First-principles data

intermetallic LaRhIr$_{2}$ in R-3m was studied in r²SCAN, where its imaginary part of the interband dielectric function at 3 eV equals 17 and its imaginary part of the interband dielectric function at 5 eV equals 8.6.